hybrid DFT (HSE06) gives PtPdSn4 in P4/mmm a density of states within about 0.4 eV of the Fermi energy of 0.316 states/eV per atom. DFT-PBEsol predicts that a neutral In vacancy in Ni₄CuIn in F-43m (cell size N_atoms = 24) (remark: not the ground state; doubtful) has a density of states within about 0.4 eV of the Fermi energy of 1.060 states/eV per atom. HISS gives LaInAl in Pnma a density of states within about 0.4 eV of the Fermi energy of 0.540 states/eV per atom. rMS-RPBEl gives Y₁₇SbB₃₆ in R-3m a density of states within about 0.4 eV of the Fermi energy of 0.282 states/eV per atom. DFT-PBEsol predicts that BaCa₂ScTi₂O₉ in P-3m1 has a density of states within about 0.4 eV of the Fermi energy of 0.424 states/eV per atom and a maximum zone-centre phonon frequency ω_max of the modelled cell of 778.1 cm⁻¹. DFT (LDA) gives substitutional Rh on the Ta site in alpha-ditantalum carbide (1 in every 18 substituted) a density of states within about 0.4 eV of the Fermi energy of 0.350 states/eV per atom. DFT-PBEsol predicts that substitutional Rh on the Cu site in L12 AuCu₃ in Pm-3m (with 16.7% rhodium) has a density of states within about 0.4 eV of the Fermi energy of 0.465 states/eV per atom. hybrid DFT (HSE06) gives a neutral Ti vacancy in TiV₂Sn in P4₂/mmc (cell size N_atoms = 32) a density of states within about 0.4 eV of the Fermi energy of 0.810 states/eV per atom. r2SCAN-L gives η-carbide-type Ti₃Cu₃O a density of states within about 0.4 eV of the Fermi energy of 0.910 states/eV per atom. hybrid DFT (HSE06) predicts that a neutral Pt vacancy in Rh₃PtGa₂ in P2/m (cell size N_atoms = 24) has a density of states within about 0.4 eV of the Fermi energy of 0.480 states/eV per atom. TM predicts that SnNi3S2Se2 in C2 has a density of states within about 0.4 eV of the Fermi energy of 0.787 states/eV per atom. r2SCAN+SOC gives ZrCuGa in P-6m2 a density of states within about 0.4 eV of the Fermi energy of 0.397 states/eV per atom.